SrMgZn2H4F4 in Cmmm by optB86b-vdW (remark: doubtful: it includes the strain energy of another functional's geometry) => E_mix (ref. SrMgZn2F8 and SrMgZn2H8, both Cmmm) -27.94 meV/atom